{"formula": "PVS4", "sg": "C2/m", "case": "ultrathin sheet, 1 layer", "xc": "HSE06+D3(BJ)", "magnetic moment per atom [μB/atom]": 0.3}
{"formula": "V8Ni", "sg": "I4/mmm", "case": "neutral V vacancy (14-fold site), 27-atom cell", "xc": "r2SCAN meta-GGA", "density of states within about 0.4 eV of the Fermi energy [states/eV per atom]": 1.131}